Compound  Case  Theory  Remark  ⁶⁷Zn isotropic hf coupling [MHz]  Zinc-67 principal hyperfine parameter A of smallest magnitude [MHz]  ⁶⁷Zn HFC tensor principal value of intermediate magnitude [MHz]  Largest-magnitude ⁶⁷Zn A-tensor principal component [MHz]
amorphous Ga-Zn-O with Ga:Zn = 1:5  Zn atom (neighbours O at 1.87, 1.91, 1.95 and 2.31 Å; nearest metal Zn at 2.59 Å; 4.52 Å from the defect) at an O vacancy holding one H (charge 0; as H on metal; the missing O was bonded to 5 Zn; nearest metals Zn at 2.0 Å, Zn at 2.2 Å, Zn at 2.2 Å, Zn at 2.4 Å and Zn at 2.5 Å)  r²SCAN  not checked against measurements; a learned potential made the glass; it may ionize in a larger cell; the isotropic part lacks core polarization; this form is never the stable one in HSE06  22.2  21.3  21.9  23.3